We ran TASK on N on O's site near the interface of amorphous Al2O3 on amorphous InGa3Zn2O8 (2.5 Å into the amorphous InGa3Zn2O8 from interface 1) (remark: one site in one model; a metastable level in HSE06; the glass itself may hold the carrier; the same calculation in HSE06 missed its lab check) and found that its transition level above valence band of amorphous InGa3Zn2O8 (0/-1) is 0.82 eV.
We ran HSE06 on r2SCAN geometries on an O atom (bonded to 3 Ga; 1.65 Å from the defect) at an O vacancy (charge +2; the missing O was bonded to 2 Ga and 1 Zn; nearest metals Ga at 1.6 Å, Ga at 2.4 Å, Zn at 2.7 Å, Ga at 3.0 Å and Ga at 3.5 Å) in amorphous In-Ga-Zn-O (In:Ga:Zn = 1:4:1) (remark: such values missed their lab check; a learned potential made the glass; includes a lasting rearrangement of the glass) and found that its quadrupole coupling C_Q of ¹⁷O is 6.53 MHz.
We ran r2SCAN on an O atom (bonded to 1 In and 2 Ga; 2.88 Å from the defect) at an O vacancy holding two H (charge 0; as two H on metals; the missing O was bonded to 1 In and 2 Ga; nearest metals Ga at 2.0 Å, In at 2.1 Å, Ga at 2.5 Å, In at 3.0 Å and Ga at 3.4 Å) in amorphous In-Ga-Zn oxide (In:Ga:Zn = 2:3:1) (remark: such values missed their lab check; a learned potential made the glass) and found that its quadrupole coupling C_Q of ¹⁷O is 4.57 MHz and its field-gradient asymmetry η is 0.45.
We ran rev-vdW-DF2 on r2SCAN+rVV10 geometries on one O2 molecule on free-standing monolayer 1H-MoS2 with one Mo vacancy (remark: r2SCAN+rVV10 missed its lab check on the few such cases measured; the molecule can also react with the sheet) and found that its adsorption energy (in its physisorption well, negative if bound) is -0.093 eV.
When a freestanding (001)-oriented ZrO2 thin film 6 cation layers thick, cut from the ferroelectric orthorhombic Pca2_1 phase (polarization along c, 1×2 cell, OH⁻-capped positive face and H⁺-capped negative face with 2 of each per cell, 1 Sn replacing Zr per 53 Å² cell, dopants at the film center) is calculated with PBEsol on r2SCAN+rVV10 geometries (remark: not checked against measurements), the solution energy (taking up rutile SnO2 and giving off monoclinic ZrO2) is 0.354 eV per Sn.
We ran r2SCAN+rVV10 on Pt_4 cluster on monolayer MoTe2 (most stable isomer not lying flat on the surface) and found that its shortest Pt-Pt distance within the cluster is 2.57 Å, its shortest distance to a surface Te atom is 2.54 Å, its net Bader charge on the cluster is -1.42 e, its net Hirshfeld spin moment on the cluster is 0.0 μB and its adhesion energy against the free cluster frozen in this shape (positive if bound) is 8.27 eV.
We ran rev-vdW-DF2//r2SCAN+rVV10 on the reaction O-H* + Ti(OEt)4 → O-Ti(OEt)3* + EtOH (first ligand exchange) on hydroxylated anatase TiO2(001) with 4.7 terminal OH/nm² (in-plane supercell area 1.28 nm²) (remark: r2SCAN+rVV10 missed its lab check on barriers; no saddle was found; other bonds change too; the barrier from the intact adsorbed state is unknown; the path ends above the lowest product, and the step's own rise may be far lower; the path is probably at a poor site) and found that its overall barrier (largest rise from any state to a later one, desorption included) is 0.50 eV.
When the aqueous cleavage of the Si-O bond of Si(C6H5)(OH)2-OSiH3 (a cluster model of a low-k film or a silane's monolayer) by HF with H3O⁺ (3 further explicit waters, etchant at 1 mol/L, its parts already together, an alternative to the lowest path found, associative path) is calculated with PBE0-D3(BJ)/SMD//B3LYP-D4 (remark: this method missed its lab check), the Gibbs energy barrier at 25 °C (largest rise from the reactants or any minimum reached first) is 65.8 kJ/mol.
When the reaction Y-O + NH3 → Y-NH2 + H-O of one molecule with one Y-O bond in amorphous Y2O3 network (product side, one reacting bond of 2.19 Å picked for a low-energy TS, attacked Y centre bearing 6 O, departing O bearing 3 Y at 113° and 124° to the reacting bond) is calculated with r2SCAN+rVV10 (remark: a learned potential made the glass; other bonds change too; the attacked bond doesn't fully break), the distance from the attacked Y to the leaving O is 2.37 Å, the distance from the attacked Y to the molecule's N is 2.48 Å, the distance from the molecule's N to the transferred H is 2.74 Å and the distance from the leaving O to the transferred H is 0.98 Å.
When cleavage of hydrogen from surface-bound CH3N(CH3)CH2CH2NCH3, with CH3N(CH3)CH2CH2NCH2 and H both staying adsorbed, on Ni2Al3(10-11) terminated by aluminum is calculated with r2SCAN+rVV10//rev-vdW-DF2 (remark: not checked against measurements), the reaction energy (each species adsorbed separately) is -0.12 eV.
When the gas-phase oxidative addition Rh(C2H4)Cp + PH3 → RhH(C2H4)(PH2)Cp is calculated with ωB97X-D3(BJ), the Hirshfeld charge on the Rh in the product is 0.32 e.
We ran HSE06 on r2SCAN geometries on an In atom (neighbours O at 2.08, 2.08, 2.14, 2.18 and 2.29 Å; nearest metal In at 3.11 Å; 3.27 Å from the defect) at an O vacancy with one H 3.2 Å away (charge 0; as H on metal; the missing O was bonded to 4 In; the metals nearest to the vacant site are In at 1.9 Å, In at 2.0 Å, In at 2.4 Å, In at 3.8 Å and In at 3.8 Å) in non-crystalline In-Ga oxide of metal composition In:Ga = 3:1 (remark: not checked against measurements; a learned potential made the glass; it may ionize in a larger cell; this method's Ga and In couplings were 30 to 70% too small in two measured radicals; the isotropic part lacks core polarization; this form is never the stable one in HSE06) and found that its isotropic ¹¹⁵In hyperfine coupling is 171 MHz, its principal ¹¹⁵In hyperfine value (smallest in size) is 167 MHz, its principal ¹¹⁵In hyperfine value (middle in size) is 167 MHz and its principal ¹¹⁵In hyperfine value (largest in size) is 180 MHz.